Calculated properties

DFT-r2SCAN predicts that a neutral V_Pb center in PbSeO4 in P2_1/c (24-atom cell, from the pure elements) has an E_form of 7.00 eV. DFT-PBEsol gives VGaO3 in P6_3/mmc a ΔH_f of -2.00 eV atom⁻¹. HISS predicts that an In_Al center in NiCu2Al in P4/mmm (1 in 8) has a density of electronic states g(E) within roughly 0.4 eV on either side of the Fermi level of 0.307 states/eV per atom. mBEEF gives Ti3Ta2Ge3 in P6_3/mcm a density of electronic states g(E) within roughly 0.4 eV on either side of the Fermi level of 0.677 states/eV per atom. GW (G0W0 from PBEsol) gives a neutral O vacancy in SrPbTeO6 in P312 (27-atom cell) a calculated widest band gap in the vicinity of the Fermi level of 3.124 eV and a calculated HOMO-LUMO energy gap ΔE_HL of 3.124 eV. DFT (LDA) gives N substituting for O (3-fold site) in NaLa2C3O9F in P-6m2 (1 in 27) (remark: doubtful) a calculated widest band gap in the vicinity of the Fermi level of 2.873 eV. SevenNet-0 (machine-learned potential) predicts that Cs2PdTeO6 in P-3m1 has a ΔH_f of -1.12 eV atom⁻¹. MACE-MPA-0 (machine-learned potential) predicts that a neutral Sn_Se center in Cu2SnS2Se in Cm (36-atom cell, from the pure elements) has an E_form of 1.12 eV. DFT-HSE06 predicts that Li2AgBiCl6 in R3 has a calculated widest band gap in the vicinity of the Fermi level of 4.335 eV and a calculated HOMO-LUMO energy gap ΔE_HL of 4.335 eV. DFT (LDA) predicts that a MgPb2S3(10-10) slab in P-3m1 (13.8 Å film) has an E_vac − E_VBM of 5.00 eV. DFT (LDA) predicts that a neutral Mn vacancy in MnCO3 in P2/c (40-atom cell, from the pure elements) (remark: not the ground state; doubtful: it includes the strain energy of another functional's geometry) has an E_form of 2.39 eV. PET-MAD-S 1.6 (machine-learned potential) gives Zn6Se4TeS in C222 a VRH shear modulus G of 29.55 GPa, a VRH Young's modulus of 76.08 GPa, a highest Γ-point phonon frequency of the simulation cell of 287.3 cm⁻¹, a mixing enthalpy with respect to I-4m2 Zn3Se2Te and I-4m2 Zn3Se2S of 4.462 meV per atom, a Poisson's ratio from the Hill-averaged bulk and shear moduli of 0.287 and a longitudinal acoustic velocity (polycrystalline average) of 4.363 km/s.